1. bare Ni(111), surface Ni atom (bonded to 9 Ni, and to C of the adsorbate; 0.1 Å above the adsorbate-free surface's top heavy atom; one of 6 alike) beside reacted Mo(CO)6 (split into C5MoO5 (on Ni) and CO (on Ni)), coverage 1.20 per nm²: r2SCAN on r2SCAN+rVV10 geometries (remark: other products may be lower) atoms-in-molecules (AIM) charge on Ni in the ground state 0.10 e, Bader charge on Ni in the core-hole state, including the charge of the hole 0.26 e, ground-state spin moment on the nickel atom 0.39 Bohr magnetons, local spin moment m_s(Ni) with the core hole present -0.04 Bohr magnetons, initial-state ΔBE(Ni 2p3/2) range across like atoms (max − min) 0.18 eV
2. gold (Au) (No. 225), Ni at a substitutional site (NiAu): r2SCAN Bader charge on Ni 0.49 e, local magnetic moment on Ni 0.24 Bohr magnetons, Ω_rel -6.3 Å³, shortest nickel-gold distance 2.85 Å
3. additional nickel atom in the amorphous Si4O5N2 matrix, net charge -1, mean of per-cell minimum-energy sites: r2SCAN (remark: a learned potential made the glass) Bader charge on the Ni atom 0.36 e, spin moment of the whole cell (N↑ − N↓) 1 Bohr magnetons